polar orthorhombic (Pca21) HfO2 with La on 6.25% of the cation sites and compensating vacancies on 1.56% of the O sites, (111) film at -1% biaxial strain, one quasi-random Hf30La2O63 cell, uniform polarization reversal with oxygen crossing the cation planes, through Pbcm
functional: DFT-LDA
remark: not checked against measurements
energy barrier to polarisation reversal, ΔE_b: 146.0 meV per formula unit
relative energy of the reversed state (initial state = 0, dopants not redistributed): 7.9 meV per formula unit
spontaneous polarisation along c, taken as half the switched charge: 65.2 μC/cm²

α-quartz SiO₂(0001) bearing 9.7 nm⁻² geminal silanols, OH-to-Cl exchanged at 6.3 nm⁻², one impact of a neutral 50 eV Ar atom, θ = 0°, aim point 0.1 Å from the topmost Si atom, impact parameters 1.97 Å to Cl at 2.7 Å above the top and 1.32 Å to H at 1.7 Å above the top, T = 0 K, depth positive below the host's topmost atom and negative above
functional: r2SCAN molecular dynamics
remark: the total energy wasn't well conserved; one trajectory, not a mean
ΔE_pot at 493.9 fs: 11.14 eV
ΔE_pot at 534.7 fs: 10.44 eV

one Cl atom on free-standing monolayer 1H-MoS2 with one S vacancy in the upper face
functional: r2SCAN+rVV10
remark: barely checked against measurements
energy released on binding the free atom at its most stable site: 3.24 eV
adsorption energy vs ½ Cl₂ at the lowest-energy site: -1.95 eV
lowest-energy-site energy relative to adsorption on the pristine layer: -2.41 eV

Sb2Te3, recoiling Sb atom, tetradymite structure, bonded to 6 Te, 140-atom cell at 0 K, at r2SCAN+rVV10's lattice, kicked about 3° off the line of one of its bonds, towards that neighbour, 3° from pointing at a bonded neighbour, 54° from the c axis, on a line that passes 0.1 Å from the Te atom 3.0 Å ahead, one trajectory after a recoil of 14.3 eV
functional: RPBE on r2SCAN geometries
remark: not checked against measurements
maximum potential energy along the trajectory relative to the perfect crystal: 9.87 eV